Computed values

GaNi<sub>3</sub>C in #221; DFT-r2SCAN; ε<sub>d</sub> of occupied Ni states: -2.41 eV
InPt<sub>2</sub>Er in #194; DFT-r2SCAN; Er d-projected density of states at the Fermi level: 0.61 per eV per Er atom